Simulation summary

## monoclinic Hf5Zr2N7 (C2/m)
PET-OMAD-S (machine-learned potential) results
formation energy: -1.96 eV/atom

## Ni3Au3Sn2 (P-6m2)
r2SCAN+rVV10 results
remark: doubtful: it includes the strain energy of another functional's geometry
formation energy: 0.04 eV/atom

## tetragonal ordered GaP0.8Sb0.2 (I-4)
PBE results
remark: doubtful: it includes the strain energy of another functional's geometry
formation energy: -0.32 eV/atom

## GeSb2S4 (R3m)
PBE results
remark: doubtful: it includes the strain energy of another functional's geometry
formation energy: -0.19 eV/atom

## hexagonal ordered NbGe0.5Sn0.5 (P-6m2)
r²SCAN results
formation energy: 1.03 eV/atom

## Ir2PtNiSi4 (Amm2)
PET-OMat-S (machine-learned potential) results
formation energy: -0.53 eV/atom

## tetragonal ScTi3Al12 (P4mm)
MACE-MPA-0 (machine-learned potential) results
formation energy: -0.39 eV/atom

## orthorhombic CdCoGaO4 (Pnma)
PBE+U results
formation energy: -1.61 eV/atom

## rhombohedral CaRu2HfO6 (R32)
MACE-MPA-0 (machine-learned potential) results
formation energy: -2.00 eV/atom

## monoclinic Al4Te2SeS (Cm)
PET-OMAD-S (machine-learned potential) results
formation energy: -0.33 eV/atom

## CaCdZn4O6 (Cm)
r²SCAN results
remark: doubtful: it includes the strain energy of another functional's geometry
formation energy: -1.73 eV/atom

## Ta4WTi2C7 (Cm)
WC results
remark: doubtful: it includes the strain energy of another functional's geometry
formation energy: -0.73 eV/atom

## orthorhombic Mg3PAs (Pmm2)
r²SCAN results
formation energy: -0.73 eV/atom

## monoclinic ordered Sn0.2Ge0.8Te (Cm)
AM05 results
remark: doubtful: it includes the strain energy of another functional's geometry
formation energy: -0.11 eV/atom

## Mn2Fe3PdNi4 (P4mm)
SevenNet-0 (machine-learned potential) results
formation energy: 0.04 eV/atom

## trigonal MgCdZn2O4 (P3m1)
PBE results
formation energy: -1.61 eV/atom

## rhombohedral Pb3Si5 (R3m)
PET-OMAD-S (machine-learned potential) results
formation energy: 0.37 eV/atom

## Ta2S5 (I4/mmm)
r²SCAN results
formation energy: -0.62 eV/atom

## monoclinic CuGaSiO4 (Cc)
r²SCAN results
formation energy: -1.95 eV/atom

## orthorhombic Li2CdFeF7 (Ima2)
PBE+U results
formation energy: -2.76 eV/atom

## LuPbAsI2 (P-6m2)
r2SCAN+rVV10 results
formation energy: -0.68 eV/atom

## rhombohedral In2GaAlP4 (R3m)
PBE results
formation energy: -0.35 eV/atom

## Pb2ZrHfO6 (P4mm)
RPBE results
formation energy: -2.38 eV/atom

## orthorhombic La2BiSb3 (Aem2)
PET-MAD-S 1.6 (machine-learned potential) results
formation energy: -0.97 eV/atom